{"compound": "clean RuAl(110) surface", "system": "surface Ru atom (bonded to 6 Al and 4 Ru, and to Si and Br of the adsorbate; 0.2 Å above the adsorbate-free surface's top heavy atom) beside reacted SiBr4 (split into BrSi (on Ru), 2 × Br (on Al and Ru) and Br (on Ru)), coverage 1.00 per nm²", "method": "r2SCAN+rVV10", "remark": "other products may be lower", "smallest bonded Ru–Al distance [Å]": 2.57, "maximum Ru–Al bond length [Å]": 2.77, "smallest bond length d(Ru–Ru) [Å]": 2.92, "largest bond length d(Ru–Ru) [Å]": 3.14, "length of the Ru-Si bond to the adsorbed species [Å]": 2.30, "length of the Ru-Br bond to the adsorbed species [Å]": 2.57}